Simulation summary

r2SCAN+rVV10 gives rock-salt SnSb in Fm-3m a minimum ħω_p over polarizations of 8.78 eV, an integrated solar absorptance A_sol of an optically flat surface of 16 %, a Q_LSP (−ε′/ε″) at 633 nm of 1.33, a reflectance at 633 nm of 83 %, a daylight transmittance at a film thickness of 10 nm of 13 % and a ΔR between polarizations at 633 nm of 0 points.

GGA-PBEsol predicts that PbIn2Zr2O4 in P-3m1 (wavelength: 633, thickness: 10) has a minimum ħω_p over polarizations of 0.08 eV, a ratio of the second-largest to the largest principal plasma energy of 1, a width of the transparency window above the lowest plasmon of 0.49 eV, a reflectance at 633 nm of 61 %, a Q_LSP (−ε′/ε″) at 633 nm of 0.97 and a lightness in CIE L*a*b* colour space of 79.

r2SCAN meta-GGA gives MgAuIn in F-43m a minimum ħω_p over polarizations of 7.62 eV, an integrated solar absorptance A_sol of an optically flat surface of 21 %, a Q_LSP (−ε′/ε″) at 633 nm of 3.08, a reflectance at 633 nm of 87 % and a daylight transmittance at a film thickness of 10 nm of 53 %.

r2SCAN meta-GGA gives BaCaNb2O6 in Imm2 a minimum ħω_p over polarizations of 4.37 eV, an integrated solar absorptance A_sol of an optically flat surface of 45 %, a Q_LSP (−ε′/ε″) at 633 nm of 1.11, a reflectance at 633 nm of 47 %, a daylight transmittance at a film thickness of 10 nm of 93 % and a ΔR between polarizations at 633 nm of 6 points.

r2SCAN+rVV10 gives CsY4Se5 in P-6m2 a minimum ħω_p over polarizations of 0.39 eV, an integrated solar absorptance A_sol of an optically flat surface of 56 %, a Q_LSP (−ε′/ε″) at 633 nm of 0.47, a reflectance at 633 nm of 44 %, a daylight transmittance at a film thickness of 200 nm of 2 % and a ΔR between polarizations at 633 nm of 3 points.

r2SCAN meta-GGA predicts that Tl₂TaMoS₄ (thallium tantalum molybdenum sulfide) in P6̄m2 has a minimum ħω_p over polarizations of 0.11 eV, an integrated solar absorptance A_sol of an optically flat surface of 54 %, a Q_LSP (−ε′/ε″) at 633 nm of 0.00, a reflectance at 633 nm of 32 % and a daylight transmittance at a film thickness of 10 nm of 42 %.

r2SCAN+rVV10 predicts that Nb₂PTe₂ in R3̄m (wavelength: 633, thickness: 10) has a minimum ħω_p over polarizations of 0.66 eV, a reflectance at 633 nm of 46 %, a Q_LSP (−ε′/ε″) at 633 nm of 0.00, a lightness in CIE L*a*b* colour space of 76, an a* of -3 and a b* of 4.

r2SCAN+rVV10 predicts that the Na-Zn compound Na₂Zn in Pnma has a minimum ħω_p over polarizations of 3.71 eV.

r2SCAN+rVV10 gives the Cs-Pt-Au compound Cs₄PtAu₃ in P3̄m1 a minimum ħω_p over polarizations of 1.32 eV, an integrated solar absorptance A_sol of an optically flat surface of 67 %, a Q_LSP (−ε′/ε″) at 1064 nm of 1.34, a reflectance at 1064 nm of 40 %, a daylight transmittance at a film thickness of 10 nm of 71 % and a ΔR between polarizations at 1064 nm of 75 points.

r2SCAN meta-GGA predicts that Li₂₁Nb₃Rh₂Te₄ (lithium niobium rhodium telluride) in P4/nmm (wavelength: 633, thickness: 10) has a minimum ħω_p over polarizations of 0.00 eV, a ratio of the second-largest to the largest principal plasma energy of 1, a reflectance at 633 nm of 50 %, a Q_LSP (−ε′/ε″) at 633 nm of 0.73, a lightness in CIE L*a*b* colour space of 64 and an a* of 15.

r2SCAN+rVV10 gives Sr2NiCu3Ga2 in R3m (wavelength: 633, thickness: 10) a minimum ħω_p over polarizations of 2.06 eV, a ratio of the second-largest to the largest principal plasma energy of 1, a reflectance at 633 nm of 62 %, a Q_LSP (−ε′/ε″) at 633 nm of 0.81, a lightness in CIE L*a*b* colour space of 79 and an a* of 3.

r2SCAN meta-GGA predicts that Nb2BTe2 in P-3m1 (wavelength: 633, thickness: 10) has a minimum ħω_p over polarizations of 2.16 eV, a reflectance at 633 nm of 48 %, a Q_LSP (−ε′/ε″) at 633 nm of 0.00, a lightness in CIE L*a*b* colour space of 72, an a* of 5 and a b* of -4.

GGA-PBEsol gives SrPtB (strontium platinum boride) in P6̄m2 (wavelength: 532, thickness: 10) a minimum ħω_p over polarizations of 1.65 eV, a reflectance at 532 nm of 58 %, a Q_LSP (−ε′/ε″) at 532 nm of 0.28, a lightness in CIE L*a*b* colour space of 79, an a* of -7 and a b* of 0.00.

GGA-PBEsol gives the Mg-In-Ga compound Mg₅InGa in P4/mmm (wavelength: 250, thickness: 10) a minimum ħω_p over polarizations of 5.20 eV, a ratio of the second-largest to the largest principal plasma energy of 1, a reflectance at 250 nm of 85 %, a Q_LSP (−ε′/ε″) at 250 nm of 4.29, a lightness in CIE L*a*b* colour space of 92 and an a* of -1.

r2SCAN meta-GGA predicts that SbI₂F₆ in Fmmm has a minimum ħω_p over polarizations of 0.23 eV, an integrated solar absorptance A_sol of an optically flat surface of 64 %, a Q_LSP (−ε′/ε″) at 633 nm of 2.53, a reflectance at 633 nm of 37 % and a ΔR between polarizations at 633 nm of 88 points.

r2SCAN+rVV10 predicts that Lu₂BiO₂ (lutetium bismuth oxide) in I4/mmm has a minimum ħω_p over polarizations of 0.31 eV, an integrated solar absorptance A_sol of an optically flat surface of 45 %, a Q_LSP (−ε′/ε″) at 633 nm of 0.00, a reflectance at 633 nm of 65 %, a daylight transmittance at a film thickness of 10 nm of 95 % and a ΔR between polarizations at 633 nm of 63 points.

r2SCAN+rVV10 predicts that CsMo3S3 in P63/m (wavelength: 633, thickness: 10) has a minimum ħω_p over polarizations of 0.00 eV, a width of the transparency window above the lowest plasmon of 1.26 eV, a reflectance at 633 nm of 32 %, a Q_LSP (−ε′/ε″) at 633 nm of 0.00, a lightness in CIE L*a*b* colour space of 65 and an a* of 0.00.

r2SCAN meta-GGA gives La₂CdH₂ (lanthanum cadmium hydride) in I4/mmm (wavelength: 633, thickness: 10) a minimum ħω_p over polarizations of 2.07 eV, a width of the transparency window above the lowest plasmon of 0.00 eV, a reflectance at 633 nm of 55 %, a Q_LSP (−ε′/ε″) at 633 nm of 0.05, a lightness in CIE L*a*b* colour space of 80 and an a* of -8.

GGA-PBEsol predicts that Cs₄HgC₁₆ (cesium mercury carbide) in P3̄m1 (wavelength: 633, thickness: 10) has a minimum ħω_p over polarizations of 0.64 eV, a ratio of the second-largest to the largest principal plasma energy of 1, a width of the transparency window above the lowest plasmon of 0.11 eV, a reflectance at 633 nm of 39 %, a Q_LSP (−ε′/ε″) at 633 nm of 0.34 and a lightness in CIE L*a*b* colour space of 44.

r2SCAN meta-GGA predicts that the Rh-Cd-Zn-In compound Rh₅CdZnIn₃₇ in P4 (wavelength: 633, thickness: 10) has a minimum ħω_p over polarizations of 2.51 eV, a ratio of the second-largest to the largest principal plasma energy of 1, a reflectance at 633 nm of 72 %, a Q_LSP (−ε′/ε″) at 633 nm of 0.65, a lightness in CIE L*a*b* colour space of 87 and an a* of 0.00.

r2SCAN meta-GGA predicts that KPt2Si2 in P4/nmm (wavelength: 633, thickness: 10) has a minimum ħω_p over polarizations of 2.59 eV, a ratio of the second-largest to the largest principal plasma energy of 1, a reflectance at 633 nm of 68 %, a Q_LSP (−ε′/ε″) at 633 nm of 0.67, a lightness in CIE L*a*b* colour space of 85 and an a* of -4.

GGA-PBEsol gives the Sr-Cu-Ga compound Sr₄Cu₃Ga in P6̄m2 (wavelength: 555, thickness: 10) a minimum ħω_p over polarizations of 3.08 eV, a ratio of the second-largest to the largest principal plasma energy of 1, a reflectance at 555 nm of 63 %, a Q_LSP (−ε′/ε″) at 555 nm of 1.32, a lightness in CIE L*a*b* colour space of 83 and an a* of -2.

r2SCAN+rVV10 predicts that NdYSbTe₃ in Pmm2 (wavelength: 633, thickness: 10) has a minimum ħω_p over polarizations of 0.55 eV, a ratio of the second-largest to the largest principal plasma energy of 0.98, a reflectance at 633 nm of 29 %, a Q_LSP (−ε′/ε″) at 633 nm of 0.00, a lightness in CIE L*a*b* colour space of 62 and an a* of 1.

r2SCAN meta-GGA gives the Lu-Y-Rh compound LuYRh₂ in Fm3̄m (wavelength: 633, thickness: 10) a minimum ħω_p over polarizations of 4.88 eV, a ratio of the second-largest to the largest principal plasma energy of 1, a reflectance at 633 nm of 57 %, a Q_LSP (−ε′/ε″) at 633 nm of 0.60, a lightness in CIE L*a*b* colour space of 75 and an a* of 0.00.